DFT results

r2SCAN gives an O atom (of a hydroxyl; neighbours Ga at 1.87 Å (which has 5 O), In at 2.19 Å (6 O); H at 1.040 Å; 1.04 Å from the defect) at interstitial H (charge +1; as a hydroxyl; nearest metals Ga at 2.3 Å, Ga at 2.5 Å, In at 2.5 Å, Ga at 2.6 Å and Ga at 3.0 Å) in amorphous oxide of In and Ga in the atomic ratio 1:5 (remark: not checked against measurements; a learned potential made the glass; without the cell's charged background, about 0.2 eV higher per unit of positive charge; with the core hole its sign may differ) an initial-state oxygen 1s core-electron binding energy minus its mean value in the film without defects of -0.09 eV and an initial-state oxygen 1s core-electron binding energy minus that of the same atom without the defect of 0.19 eV.